PBE predicts that MoSeTe (Pmn2_1) (remark: doubtful) has a DOS near E_F (about ±0.2 eV) of 0.383 states/eV per atom.
r2SCAN gives In4GaAs2Bi3 (I-4m2) (remark: doubtful) a DOS near E_F (about ±0.2 eV) of 0.064 states/eV per atom.
SCAN predicts that NiAs-type CrSb (+1.2% biaxial strain in the (10-10) plane) has a DOS near E_F (about ±0.2 eV) of 0.437 states/eV per atom, an average electron speed at the Fermi level of 4.869 10⁵ m/s, a spin polarisation of the electronic states near the Fermi level of 61.93 % and a maximum spin magnetic moment on a single atom of 3.197 μ_B. Measurements on unstrained CrSb (P63/mmc) find an ordered moment of 2.7 μB (for Cr, 298 K, neutron diffraction).
optB88-vdW gives ordered GaSb0.75P0.25 (P-43m) (+1% biaxial strain in the (001) plane, other dimensions held) a DOS near E_F (about ±0.2 eV) of 0.022 states/eV per atom.
PBE+D3 gives SnMg2PBr3 (P4/mmm) a DOS near E_F (about ±0.2 eV) of 0.140 states/eV per atom.
PW91 predicts that Ag2Sr2CTe (P-6m2) (remark: doubtful) has a DOS near E_F (about ±0.2 eV) of 0.039 states/eV per atom.
r2SCAN gives Nb2Hf3N5 (R-3m) a DOS near E_F (about ±0.2 eV) of 0.341 states/eV per atom.
LDA gives WP2 (C2/m) (+1.2% uniaxial strain along [001]) a DOS near E_F (about ±0.2 eV) of 0.248 states/eV per atom, an elastic strain energy of 1.895 meV atom⁻¹ and a tension-positive uniaxial stress of 3.796 GPa.